Computed values

Within DFT-r2SCAN, Cs₃MnBr₅ (Cmcm, No. 63) is found to have a magnetization M of 0.0 μB per atom.
AgCr2S3Cl (R-3m) was studied in DFT-PBE, where its magnetization M equals 0.9 μB per atom.
K2FeS2F (P-3m1) was studied in DFT-r2SCAN, where its magnetization M equals 0.0 μB per atom.
Within rev-vdW-DF2, SeSO₄Cl₂ (P1, No. 1) is found to have a magnetization M of 0.0 μB per atom.
Within r²SCAN+rVV10, LiOsWO₆ (P2₁/c, No. 14) is found to have a magnetization M of 0.0 μB per atom.
Tl₂AlF₅ (P4/mmm, No. 123) was studied in r²SCAN+rVV10, where its magnetization M equals 0.0 μB per atom.
Within DFT-r2SCAN, PbTh₃O₇ (P2₁/m, No. 11) is found to have a magnetization M of 0.0 μB per atom.
Within DFT-PBE, Sm₂Rh₁₇ (R3̄m, No. 166) (remark: 4f moments left out) is found to have a magnetization M of 0.0 μB per atom.